Computed values

Crystal; Space group; System; Method; Remark; Result
Ir4Zn3Si; I4/mmm; -; optB88-vdW; -; volume 13.8 Å³/atom
Ba2Au4Zn3Ga; P-4m2; (001) plane strained biaxially by +1.5%; r2SCAN meta-GGA; doubtful; strain energy E_s 1.693 meV per atom
In2GaAl2P5; I-4m2; -; r2SCAN meta-GGA; doubtful; conduction-band effective mass 0.33 m₀
TaFe2; Fd-3m; -; PET-OMat-S (machine-learned potential); -; bulk elastic modulus 122 GPa
C10H12N2O8S2; P-1; at a pressure of 0.5 GPa; rVV10; without LO-TO splitting; ω_max(Γ) 3183 cm⁻¹
Sr2Ca4SeTe5; C2/m; uniaxially strained by +1% along [010]; r2SCAN meta-GGA; -; volume 33.3 Å³/atom
Zn2GeSiN4; I-42m; -; HSE06 hybrid DFT; -; calculated smallest direct gap 3.303 eV
layered perovskite Sr2MoO4; I4/mmm; -; TPSS; -; average DOS within approximately ±0.2 eV of the Fermi level 0.364 states/eV per atom
BaTaIrO6; P312; -; r2SCAN meta-GGA; -; min. optical phonon freq. at Γ (imag. as negative) -367.9 cm⁻¹
Cr2NbVO8; Pmmm; same cell size and shape as Ti2NbVO8; BLYP; -; "average DOS within approximately ±0.4 eV of the Fermi level 0.394 states/eV per atom; near-E_F spin polarization 91.44 %; maximum local spin moment 2.612 μB"
CdHg3Zn4Se8; P3m1; -0.8% biaxial strain in the (10-10) plane; DFT (PBEsol); -; "strain energy E_s 0.834 meV per atom; mean in-plane stress (negative in compression) -0.661 GPa"
Mn2NiGaN; P4/mmm; -; DFT (PBEsol); -; "element-resolved orbital moment for the most magnetic element 0.005 μB; ν_H 0.313; polycrystalline longitudinal elastic wave velocity v_l 6.586 km/s; polycrystalline transverse sound velocity 3.433 km/s; Debye temperature derived from elastic moduli 521.7 K"